Ag2NiAu [P4/mmm], at 4.5 GPa by r2SCAN meta-GGA (remark: doubtful: the average over energy may be far from the value at the Fermi level itself, and can even change the other way) => density of states within about 0.2 eV of the Fermi level 0.563 states/eV per atom
Co<sub>2</sub>Ta [Fd-3m, cubic], uniaxial strain ∥ [111]: -4.5%, transverse dimensions constant by HSE06 hybrid DFT => density of states within about 0.2 eV of the Fermi level 0.481 states/eV per atom, spin polarisation near the Fermi level 36.08 %, largest spin moment on one atom 1.660 μB
GaIn<sub>4</sub>P<sub>2</sub>Sb<sub>3</sub> [C2, monoclinic] by r2SCAN meta-GGA => density of states within about 0.2 eV of the Fermi level 0.388 states/eV per atom
Au5In4Bi [P3m1] by DFT (PBEsol) => density of states within about 0.2 eV of the Fermi level 0.350 states/eV per atom
VCr2 [P21/m] by r2SCAN meta-GGA => density of states within about 0.2 eV of the Fermi level 0.601 states/eV per atom
GaCu<sub>3</sub>Te<sub>4</sub> [I-42m, tetragonal] by MS1 => density of states within about 0.2 eV of the Fermi level 0.594 states/eV per atom
AuNaRbBr<sub>4</sub> [Pmmm, orthorhombic] by DFT (PBEsol) => density of states within about 0.2 eV of the Fermi level 0.269 states/eV per atom
titanium monotelluride [P-6m2, hexagonal] by OFR2 => density of states within about 0.2 eV of the Fermi level 0.314 states/eV per atom, mean Fermi velocity 1.991 10⁵ m/s
In<sub>3</sub>NSb<sub>2</sub> [Cm, monoclinic] by DFT (PBEsol) (remark: doubtful: the cells may differ in a second way, such as a distortion that only some of them made, so their differences needn't come from the stated change) => density of states within about 0.2 eV of the Fermi level 0.376 states/eV per atom
CrZr<sub>4</sub>S<sub>4</sub> [I4/m, tetragonal] by r2SCAN meta-GGA => density of states within about 0.2 eV of the Fermi level 0.356 states/eV per atom
Ni<sub>4</sub>PdCo [C2/m, monoclinic], uniaxial [100] strain of -3% by DFT (PBEsol) => density of states within about 0.2 eV of the Fermi level 1.387 states/eV per atom, spin polarisation near the Fermi level -76.74 %, largest spin moment on one atom 1.815 μB, energy relative to the unstrained cell 5.389 meV/atom, uniaxial stress, positive in tension -4.697 GPa
HfSc<sub>2</sub>As<sub>3</sub> [I4/mmm, tetragonal] by HSE06 hybrid DFT => density of states within about 0.2 eV of the Fermi level 0.219 states/eV per atom
strontium copper oxychloride [I4/mmm, tetragonal] by r2SCAN meta-GGA => density of states within about 0.2 eV of the Fermi level 0.120 states/eV per atom
MoWGeSi<sub>3</sub> [P4mm, tetragonal] by DFT (PBEsol) => density of states within about 0.2 eV of the Fermi level 0.104 states/eV per atom
BiAgAu<sub>4</sub> [C2/m, monoclinic] by DFT-LDA => density of states within about 0.2 eV of the Fermi level 0.281 states/eV per atom
Ni<sub>5</sub>Fe [P-62m, hexagonal], lattice fixed to that of PdNi<sub>5</sub> by r2SCAN meta-GGA => density of states within about 0.2 eV of the Fermi level 0.972 states/eV per atom, spin polarisation near the Fermi level -69.08 %, largest spin moment on one atom 3.130 μB
Al<sub>4</sub>Rh<sub>2</sub>Fe [I4/mmm, tetragonal] by DFT (PBEsol) => density of states within about 0.2 eV of the Fermi level 0.404 states/eV per atom, shear modulus (Hill average) 94.41 GPa, Young's modulus (Hill average) 239.1 GPa, elastic constant C11 280.2 GPa, elastic constant C12 112.5 GPa, elastic constant C13 121.2 GPa
Ga<sub>2</sub>Co<sub>3</sub>Ni<sub>3</sub> [Pmmm, orthorhombic], (001) plane strained biaxially by +3.6% by TASK => density of states within about 0.2 eV of the Fermi level 0.911 states/eV per atom, spin polarisation near the Fermi level -61.06 %, largest spin moment on one atom 1.893 μB
Ni<sub>2</sub>Ru<sub>3</sub>GeSi<sub>4</sub> [Amm2, orthorhombic] by GAM => density of states within about 0.2 eV of the Fermi level 0.245 states/eV per atom
Mo3Se4 [R-3m], on the lattice of Bi3Se4 by DFT-LDA => density of states within about 0.2 eV of the Fermi level 0.834 states/eV per atom
Cu<sub>3</sub>Au<sub>2</sub> [I4/mmm, tetragonal] by BEEF-vdW => density of states within about 0.2 eV of the Fermi level 0.294 states/eV per atom
Co2PtPdNi4 [Pmm2] by r2SCAN meta-GGA => density of states within about 0.2 eV of the Fermi level 0.971 states/eV per atom, spin polarisation near the Fermi level -71.13 %, largest spin moment on one atom 2.083 μB
WNb5Al2 [P-4m2], on the lattice of WMo5Al2 by BEEF-vdW => density of states within about 0.2 eV of the Fermi level 1.186 states/eV per atom
Ga<sub>4</sub>Fe<sub>5</sub>Mn [P4/mmm, tetragonal], [100]–[001] shear strain: +1.12% by OFR2 => density of states within about 0.2 eV of the Fermi level 1.077 states/eV per atom, spin polarisation near the Fermi level -33.17 %, largest spin moment on one atom 2.354 μB